## rhombohedral Cd<sub>3</sub>ZnSe<sub>2</sub>Te<sub>2</sub> (R3m, no. 160)
Stillinger-Weber (force field) results
lowest ω<sub>opt</sub>(Γ) (< 0 if imaginary): 40.92 cm⁻¹

## cubic C<sub>12</sub>O<sub>12</sub>Ru<sub>4</sub>S<sub>4</sub> (I-43m, no. 217)
DD-r2SCANH results
computed minimum direct band gap: 4.763 eV

## orthorhombic Ta<sub>3</sub>V<sub>3</sub>N<sub>10</sub> (Amm2, no. 38), +1% (001) biaxial strain, out-of-plane dimension fixed
r²SCAN results
remark: doubtful
CBM effective mass: 1.00 m₀

## orthorhombic Ti<sub>7</sub>CoCu<sub>8</sub> (Pmm2, no. 25), +3% [001] uniaxial strain, lateral dimensions fixed
r²SCAN results
average nearest-neighbor distance ⟨d<sub>NN</sub>⟩: 2.545 Å
d<sub>min</sub>(Co–first shell): 2.442 Å
distance from Co to its farthest first-shell neighbor: 3.151 Å

## trigonal ordered Sn<sub>1.5</sub>Si<sub>1.5</sub>Pb (P3m1, no. 156)
HSE06 results
atomic volume: 30.3 Å³/atom

## tetragonal Nb<sub>4</sub>VRh<sub>5</sub> (P4/mmm, no. 123), +1.5% (001) biaxial strain
BEEF-vdW results
electronic density of states near the Fermi level (within about 0.2 eV): 0.962 states/eV per atom

## monoclinic MoW<sub>5</sub>Ir<sub>4</sub>Ni<sub>2</sub> (Cm, no. 8), -1.2% (001) biaxial strain
PET-OMAD-S (machine-learned potential) results
strain energy per atom: 5.016 meV per atom
mean biaxial stress (tension positive): -4.770 GPa

## triclinic C<sub>3</sub>H<sub>5</sub>N<sub>9</sub> (P-1, no. 2)
LDA results
computed energy band gap: 3.23 eV

## rhombohedral In<sub>3</sub>Ga<sub>4</sub>P<sub>3</sub>As<sub>4</sub> (R3m, no. 160)
PET-OMat-S (machine-learned potential) results
atomic volume: 25.0 Å³/atom

## monoclinic ZrTaSnS<sub>6</sub> (Cm, no. 8), -1% (001) biaxial strain
LDA results
electronic density of states near the Fermi level (within about 0.2 eV): 0.250 states/eV per atom

## trigonal Mg<sub>2</sub>GeS<sub>4</sub> (P-3m1, no. 164), constrained to the Mg<sub>2</sub>SiS<sub>4</sub> lattice
PBEsol results
hole effective mass (harmonic mean over directions): 2.131 m₀
isotropic shear modulus μ (Hill approximation): 28.17 GPa
VRH-averaged elastic modulus E: 73.42 GPa
elastic modulus C<sub>11</sub>: 87.06 GPa
elastic modulus C<sub>12</sub>: 44.64 GPa

## Sr2Ca2MgCdP4 (Cm), +2% uniaxial strain along [100], other dimensions held
PBEsol results
computed energy band gap: 1.05 eV

## GaBN2 (P-4m2), +2% uniaxial strain along [110]
SCAN results
remark: doubtful: the result may have an error that comes from the set-up or the analysis
CBM effective mass: 0.45 m₀

## WV3CN2 (Imm2, no. 44), +2.4% biaxial strain in the (010) plane
r²SCAN results
atomic volume: 10.4 Å³/atom

## monoclinic ordered Sn<sub>0.5</sub>Ge<sub>0.5</sub>Se<sub>2</sub> (C2/m, no. 12)
r2SCAN+rVV10 results
remark: doubtful: the gap is so narrow that the bands may be crossed or inverted
computed minimum direct band gap: 0.319 eV

## monoclinic Pb<sub>2</sub>HgS<sub>2</sub>Cl<sub>2</sub> (C2/m, no. 12)
SCAN+rVV10 results
enthalpy of formation: -0.77 eV atom⁻¹